According to r2SCAN with HSE06 band edges, the point defect Ru_Zr in baddeleyite (ZrO2) (remark: less sure for a partly filled d or f shell; the host's gap may be too narrow) has a (-1/-2) defect level above the top of the valence band of 3.93 eV and a (-1/-2) defect level below the bottom of the conduction band of 1.27 eV.
According to G0W0 from r2SCAN + r2SCAN relaxation energies, Au on C's site in 3C-SiC in F-43m (remark: spin-orbit coupling matters here, and is left out; less sure for a partly filled d or f shell; an unsure finite-size correction; not converged with the cell's size; not checked against measurements) has a (+3/+2) defect level above the top of the valence band of 1.29 eV.
At the G0W0 from r2SCAN + r2SCAN relaxation energies level, the point defect C_Ga in zincblende GaAs (remark: spin-orbit coupling matters here, and is left out; not converged with the cell's size; not checked against measurements) shows a (+1/0) defect level above the top of the valence band of 1.07 eV and a (0/-1) defect level above the top of the valence band of 1.42 eV. Experimentally, GaAs (F-43m) has a defect level below the conduction band of 5.91 meV (for C, donor, Ga site) and a defect level above the valence band of 0.03 eV (for C, simple acceptor).
According to hybrid DFT (HSE06), the point defect Ru_i in rhombohedral AlF3 (remark: a lower state may be missing; less sure for a partly filled d or f shell; the host's gap may be too narrow; the guest may have taken a host atom's site; this method missed its lab check) has a (+3/+2) defect level above the top of the valence band of 3.56 eV and a (+3/+2) defect level below the bottom of the conduction band of 6.97 eV.